Formula & System & Functional & Remark & Result \\
\hline
K_i in amorphous Al$_2$SiO$_5$ & charge +1, mean over cells & r2SCAN meta-GGA & a learned potential made the glass & Bader charge of K (at the start of migration) 0.86 e; net spin moment (at the start of migration) 0 μB; distance from K to its nearest atom (at the start of migration) 2.53 Å; strain energy of the glass (at the start of migration) 0.45 eV \\
extra K atom in amorphous SiO$_2$ with one OH group per six Si & charge +1, mean over cells' lowest sites & r2SCAN meta-GGA & the glass is a bond-switching model & Bader charge of K 0.91 e; net spin moment 0 μB \\